Simulation summary

When gaseous POBr (name: bromooxophosphorus) is calculated with PBE0-D3(BJ)//ωB97X-D3(BJ) (remark: not checked against measurements), the vertical ionisation energy (VIE) is 10.74 eV, the IE_ad is 10.55 eV, the vertical first electron affinity is 1.31 eV, the EA_ad is 1.62 eV and the vertical detachment energy of the anion is 1.92 eV.

We ran optB88-vdW//r²SCAN+rVV10 on the reaction [C4H10O3Si]H* + Ru(EtCp)2 → [C4H10O3Si]Ru(EtCp)* + EtCpH (Ru(EtCp)2 = bis(ethylcyclopentadienyl)ruthenium) at a full inhibitor layer of butyltrihydroxysilane (bound by Si(nBu)(OH)3 → SiC4H11O3* + ½ H2; 5.6 per nm²) on clean TiN(100) surface (A = 1.78 nm² per cell) (remark: not checked against measurements; from a constrained structure, not a true saddle) and found that its transition-state energy relative to the separated reactants is 8.20 eV.

When a single Hf-for-Ru substitution 1.3 Å under the terminating Al plane of RuAl(100) is calculated with r²SCAN+rVV10 on rescaled rev-vdW-DF2 geometries (remark: the same calculation in rev-vdW-DF2 missed its lab check on pure metals), the substitutional energy of Hf at the Ru site (μ_Hf and μ_Ru from the pure solids) is 1.30 eV and the energy of the impurity at this site relative to the same kind of site 4.3 Å deep (negative means more stable here) is 1.19 eV.

When Co at the Ga position in IGZO (InGaZnO4) (P2/m) (Ga and Zn ordered in rows, charge +1, spin 3/2, about Cs symmetry, nucleus: Co with 5 O at 1.84 to 1.96 Å, part of the defect and with the most spin) is calculated with PBEsol on HSE06 geometries (remark: transition-metal guests' couplings missed their lab check; the ground state is unsure; the orbital term is left out, and may be large), the one-third of the trace of the ⁵⁹Co hyperfine tensor is -107 MHz and the axial hyperfine interaction constant b for Co-59 (A∥ = a + 2b) is 69.5 MHz.

We ran RPBE on r²SCAN+rVV10 geometries on isolated Zr atom on a suspended pristine 1H-MoS2 monolayer (remark: the same calculation in r2SCAN+rVV10 missed its lab check; a lower state that displaces an atom of the sheet isn't counted) and found that its E_ads at the most favorable site, referenced to the isolated atom, positive for binding is 2.52 eV.

We ran DD-r²SCAN on a pair made of a vacancy on the O sublattice and C at the O position in monoclinic zirconia (global-minimum configuration found for each charge state) (remark: not checked against measurements) and found that its algebraically smallest eigenvalue of P_ij, the elastic dipole tensor, in the -2 charge state with E_F at the valence-band edge (positive if the crystal expands) is 3.4 eV, its P_2 (principal elastic dipole components ordered P_1 ≤ P_2 ≤ P_3, positive = expansive), q = -2, E_F = E_VBM is 6.2 eV and its maximum principal elastic dipole, charge -2, E_F − E_VBM = 0 (positive for expansion) is 16.3 eV.

When the reaction Ru(acac)3* → Ru(acac)2* + acac* on Ru(0001) precovered with 1.3 acac per nm² (1.59 nm² cell, acac: acetylacetonate) is calculated with harmonic transition-state theory on RPBE//rev-vdW-DF2 (remark: the barrier may be too high, as the path starts above the reactants' lowest state; any barrier to entering the layer is left out; DFT didn't follow the whole path; may be too fast, as any rise to the separated fragments isn't counted), the log10 of the probability of reaction per impinging gas molecule at 300 °C, provided the layer does not block it is -37.1.

When CF adsorbed at the fluorinated (-111) face of monoclinic HfO2, 18.3 F per square nanometre (coverage 0.76 per nm², reacted: CF2 (with F from the surface, on Hf)) is calculated with HSE06-D3//r²SCAN+rVV10 (remark: not checked against measurements; the surface is metastable, as it has a lower form; other products may be lower), the reactive adsorption energy relative to the gas-phase molecule (negative = exothermic) is -1.28 eV.

When the reaction Mo(N(CH3)2)2* → Mo(N(CH3)2)* + N(CH3)2* on Si-terminated Mo3Si(110) is calculated with harmonic transition-state theory on RPBE//rev-vdW-DF2, the log10 of the forward rate coefficient in s⁻¹ at 200 °C is 10.1, the log10 of the forward rate coefficient in s⁻¹ at 300 °C is 10.7, the log10 of the forward rate coefficient in s⁻¹ at 400 °C is 11.2 and the lg(k_rev/s⁻¹) at 300 °C, site-normalised, unit coverages is 13.1.

We ran RPBE on rescaled r²SCAN geometries on a free-standing (110) slab, 0.68 nm thick, of iridium (Ir) (Fm-3m) (thickness: 5 atomic layers, top-side adsorbate: ordered H at 9.5 atoms/nm², temperature: 300 K, transport direction: [001]) (remark: not checked against measurements; functionals differ widely on its moments) and found that its Sharvin conductance per unit width is 9.04 G₀/nm, its ballistic conductance per unit cross-sectional area is 1.02 ×10¹⁵ S/m², its specific ballistic conductance (G/A) divided by its bulk value is 0.507, its ratio of electrical conductivity to that of the bulk for a common constant relaxation time is 0.189 and its ballistic conductance relative to the clean film along the same crystal direction is 0.721.

We ran r²SCAN+rVV10 on H2 adsorbed on amorphous SiO2 with 4.1 OH per nm², carrying the product of Ru(chd)(CO)3 → Ru(chd)(CO)2* + CO (1.45 nm² cell) (remark: one patch of a glass that a learned potential made; the precursor's own reaction is doubtful; the slab has a lower form) and found that its adsorption-induced dipole moment per cell, positive if its positive end points away from the surface is 0.01 e Å, its ΔE_ZPE of adsorption is 0.04 eV and its ΔS_ads (harmonic, 250 °C, 1 bar) is -57 J/(mol K).

When solid Ga(thf)Cl3 (molecular crystal, space group P21/m, 2 formula units per primitive cell) is calculated with r²SCAN+rVV10//rev-vdW-DF2 (remark: the same calculation in rev-vdW-DF2 missed its lab check on differences between like compounds; melting and decomposition are ignored), the log10(p_vap/Pa) at 25 °C is -1.0, the log10(p_vap/Pa) at 50 °C is 0.2, the log10(p_vap/Pa) at 100 °C is 2.2, the log10(p_vap/Pa) at 150 °C is 3.7 and the temperature for a sublimation pressure of 1 Torr is 372 K.

When strontium- and zirconium-codoped wurtzite AlN, with 4.17% and 4.17% of cation sites occupied, respectively (0 GPa, Al44Sr2Zr2N48 quasirandom supercell, single configuration) is calculated with r²SCAN+rVV10, the effective coordination number of Al is 4.0, the mean bond length around Al is 1.899 Å, the effective coordination number of Sr is 4.0, the mean bond length around Sr is 2.354 Å, the effective coordination number of Zr is 4.0 and the mean bond length around Zr is 2.060 Å.

When potarite (PdHg) (crystal structure from r2SCAN) is calculated with DFT (PBEsol), the ρ₀λ product along a (constant mean free path approximation) is 15.1 ×10⁻¹⁶ Ω m², the c-axis ρ₀λ figure of merit in the constant-mean-free-path approximation is 9.25 ×10⁻¹⁶ Ω m² and the ρλ product (constant mean free path, from the direction-averaged conductivity) is 12.5 ×10⁻¹⁶ Ω m².

We ran a collision-limit estimate on PBE0-D3(BJ) on the gas-phase reaction TeHMe → TeMe + H (remark: not checked against measurements; spin-orbit coupling is treated only roughly) and found that its log10 of the upper-bound first-order rate constant (s⁻¹) in the high-pressure limit at 200 °C is -12.8, its log10 of the upper-bound first-order rate constant (s⁻¹) in the high-pressure limit at 300 °C is -7.8 and its log10 of the upper-bound first-order rate constant (s⁻¹) in the high-pressure limit at 400 °C is -4.3.

When an O vacancy holding two H in amorphous In-Ga-Zn oxide (In:Ga:Zn = 3:1:2) (7 sampled sites that can trap electrons, Fermi level at the conduction band minimum) is calculated with HISS (remark: a learned potential made the glass; not checked against measurements), the fraction of sites where charge state +2 has the lowest formation energy is 100 %.

When Ru segregated at the Σ5 (210)[001] symmetric tilt grain boundary in fcc Rh (1 solute atom per 0.81 nm²) is calculated with r2SCAN meta-GGA (remark: this method missed its lab check), the min E_seg vs. substitutional solute in bulk Rh (E_seg < 0: segregation favored) is -0.07 eV.

When the reaction HfCp(NMe2)3 → Hf(C5H5)(NMe2)2* + NMe2* (HfCp(NMe2)3 = (cyclopentadienyl)tris(dimethylamido)hafnium) at a full inhibitor layer of ethanol (bound by EtOH → C2H5O* + ½ H2; 4.7 per nm²), less one molecule per cell, on bare Cu(111) (1.48 nm² cell, gas at 10 Pa) is calculated with transition-state theory on optB88-vdW//r²SCAN+rVV10 (remark: not checked against measurements; a product has no bond to the surface, and might desorb; an unconfirmed saddle; includes a rearrangement of the surface; the inhibitors move aside, over an unknown barrier; the product can fall back, so it assumes a further step that takes 1 s; with estimated vibrations), the log₁₀ of the net reaction rate per surface site (s⁻¹) at 150 °C, side reactions ignored is -4.1, the log₁₀ of the net reaction rate per surface site (s⁻¹) at 250 °C, side reactions ignored is -6.6 and the log₁₀ of the net reaction rate per surface site (s⁻¹) at 350 °C, side reactions ignored is -8.3.

We ran DFT (PBEsol) on diffusion of Si-site Sb via Si vacancies in 4H-silicon carbide (path: the lowest for long-range travel, charge -2) (remark: not checked against measurements) and found that its migration energy ΔE_m is 2.32 eV.

We ran ωB97M-V//ωB97X-D3(BJ) on gaseous HfClBr2 (name: dibromochlorohafnium) and found that its contribution of hafnium 5d atomic orbitals to the molecular orbital holding the excess electron in the relaxed anion is 54 %, its contribution of hafnium 6s atomic orbitals to the molecular orbital holding the excess electron in the relaxed anion is 39 %, its weight of the relaxed anion's excess-electron orbital outside the span of the occupied free-atom shells is 6 % and its rms radius of the added electron's orbital at the anion equilibrium geometry is 2.0 Å.

We ran CCSD(T)//ωB97X-D3(BJ) on the dissociation of an isolated MnF4 molecule into MnF3 and F⁻ upon capture of a free electron (remark: not checked against measurements; some of this molecule's thresholds have a large triples correction) and found that its 0 K thermochemical threshold energy is -1.01 eV.

When an O atom (neighbours Ga at 1.81 Å (which has 4 O), Ga at 1.82 Å (3 O); 3.04 Å from the defect) at an O vacancy holding one H (charge 0; as H on metal; the missing O was bonded to 1 Ga and 3 Zn; nearest metals Zn at 1.4 Å, Ga at 1.8 Å, Ga at 3.2 Å, Zn at 3.4 Å and Ga at 3.6 Å) in amorphous In-Ga-Zn oxide (In:Ga:Zn = 1:3:2) is calculated with r2SCAN meta-GGA (remark: a learned potential made the glass; this form is never the stable one in HSE06), the s-projected atomic spin population (PAW sphere) is 0.002 electrons and the p-electron spin moment of the atom within its PAW sphere is 0.050 electrons.

We ran HSE06 hybrid DFT on YHg3 (P63/mmc) (r2SCAN structure) and found that its Sharvin conductance per unit area through the (0001) plane is 0.511 ×10¹⁵ S/m², its Sharvin conductance per unit area through the (10-10) plane is 0.524 ×10¹⁵ S/m², its Sharvin conductance per unit area through the (11-20) plane is 0.541 ×10¹⁵ S/m² and its Sharvin conductance per unit area through the (10-11) plane is 0.531 ×10¹⁵ S/m².

We ran r²SCAN ΔSCF on r²SCAN+rVV10 geometries on an In atom (bonded to 3 C) of gaseous triethylindium (InEt3) (free molecule) (remark: its lab check passed, but lacked some of these elements; its calibration, in a metal, may not carry over) and found that its In 3d5/2 binding energy (referenced to the vacuum level, calibrated to one measured line) is 450.13 eV.

When an In atom (neighbours O at 2.07, 2.09, 2.18 and 2.27 Å; H at 1.79 Å; nearest metal Ga at 3.04 Å; 1.79 Å from the defect) at interstitial H (charge -1; as H on metal; nearest metals In at 1.8 Å, In at 2.1 Å, Ga at 2.9 Å, In at 3.0 Å and Ga at 3.4 Å) in a-InGaZnO (In:Ga:Zn = 2:3:1) is calculated with LAK on r²SCAN geometries (remark: such values missed their lab check, which had only other elements; a learned potential made the glass; usually not the lowest form at this charge), the QCC C_Q for In-115 is 348 MHz and the electric-field-gradient (EFG) asymmetry η is 0.34.

We ran r²SCAN+rVV10 on perovskite (SrTiO3)_8 containing 5 substitutional Sn at Ti positions (single SQS, relaxed to zero stress) (remark: not checked against measurements) and found that its E − 0.375 E(perovskite SrTiO3) − 0.625 E(perovskite SrSnO3) is 30.5 meV per formula unit.

When sulfur on Al sites in the Al3Sc(111) / N-terminated WC-type TaN(0001) coincidence interface (interfacial solute density of one atom per 0.87 nm², 1:4 surface cells in coincidence at 0°, TaN side strained by -1.6% and -1.6%) is calculated with r2SCAN meta-GGA (remark: not checked against measurements; an idealized interface, with no sites tried inside the TaN; the fracture surfaces are metastable; the conductor would break within itself first), the fracture-surface segregation energy of a substitutional solute relative to bulk Al3Sc, solute on the Al3Sc side (negative if bound) is -1.93 eV.

When a free pair of neutral neon and silver atoms (most stable electronic state found within the spin-unrestricted approach) is calculated with scalar-relativistic LDA (remark: unlike r2SCAN's), the number of spin-up minus spin-down electrons with the atoms 0.2 Å apart is 1, the number of spin-up minus spin-down electrons with the atoms 0.25 Å apart is 1, the number of spin-up minus spin-down electrons with the atoms 0.3 Å apart is 1 and the number of spin-up minus spin-down electrons with the atoms 0.35 Å apart is 1.

We ran r²SCAN+rVV10 on the reaction HBr(g) → Br(surface) + 1/2 H2(g) on Br-covered Mo(110) at a coverage of 14.3 Br atoms/nm², starting from the clean surface (surface area of 0.84 nm² per cell) (remark: this method missed its lab check; a rebuilt layer, which a real surface needn't reach) and found that its mean reaction energy between zero coverage and this coverage is -1.32 eV.

We ran RPBE//rev-vdW-DF2 on the atomic Cl(ads) layer on ZrSi2(021) (Si-term., c < a < b) (in-plane cell area 0.92 nm²) (remark: not checked against measurements; the surface itself rearranges; at best metastable in rev-vdW-DF2; may be far too high, as forms that rebuild the surface were set aside) and found that its average formation energy per adsorbate at a coverage of 12.0 nm⁻², relative to gas-phase Cl2 is -1.31 eV.

When an In atom (bonded to 5 O; 3.73 Å from the defect) at an O vacancy holding one H (charge -1; as H on metal; the missing O was bonded to 1 In, 1 Ga and 1 Zn; nearest metals Ga at 2.0 Å, In at 2.1 Å, Zn at 2.4 Å, In at 3.2 Å and Zn at 3.5 Å) in amorphous In-Ga-Zn oxide (In:Ga:Zn = 1:1:4) is calculated with r2SCAN meta-GGA (remark: not checked against measurements; a learned potential made the glass; it may ionize in a larger cell; metals trap two of the electrons, and in HSE06 such forms are almost never as stable as charge +1; without the cell's charged background, about 0.2 eV higher per unit of positive charge; with the core hole its sign may differ), the initial-state In 1s core-level shift (CLS) from the mean In binding energy in the defect-free film is 0.37 eV and the ΔE_B(In 1s, initial state) with respect to the same site in the defect-free cell is 0.01 eV.

When a Zn atom (bonded to 4 O at 1.91 to 2.02 Å) (the higher in coupling of 2 such) in a-InGaZnO (In:Ga:Zn = 1:3:6) (quenched, defect-free, sample ID 1) is calculated with r2SCAN meta-GGA (remark: such values missed their lab check; a learned potential made the glass; the sign means little, as η is near 1), the ⁶⁷Zn quadrupolar coupling constant C_Q is 16.8 MHz and the electric-field-gradient (EFG) asymmetry η is 0.96.